Simulation summary

TM run on cadmium magnesium zinc sulfide (Cd4MgZnS6) in P1, No. 1 (remark: doubtful: it includes the strain energy of another functional's geometry) finished: E_form = -0.77 eV/atom